Simulation summary

Crystal & Symmetry & Case & Method & Initial modulus of elasticity [GPa] \\
\hline
InAs & F-43m & in compression along [111], other stresses relaxed & DFT (r2SCAN) & 94 \\
monoclinic zirconia & P2_1/c & tensile loading ∥ [100], lateral and shear stresses relaxed, baddeleyite structure, a < b < c, monoclinic angle β = 99° & DFT (r2SCAN) & 215 \\